Calculations on Hf<sub>5</sub>PbSe<sub>8</sub> (C2/m) with PET-MAD-S 1.6 (machine-learned potential) (remark: doubtful: it includes the strain energy of another functional's geometry) yield an E<sub>form</sub> of -1.17 eV per atom.
With TPSS, we obtain for MgSnO3 (Cmcm) a calculated lowest direct bandgap of 2.242 eV.
With DFT (PBEsol), we obtain for RuCuCo (P3m1) an atomic volume of 12.0 Å³/atom.
With rSCAN, we obtain for Hf<sub>5</sub>Zn<sub>3</sub> (P4/mmm) a DOS within ~0.2 eV of E<sub>F</sub> of 0.584 states/eV per atom.